[rev-vdW-DF2] BaRhAl4Si2 (P4/mmm): volume per atom = 19.2 A^3/atom
[PET-OMAD-S (machine-learned potential)] Zr3NiN (Cmcm): bulk modulus = 147 GPa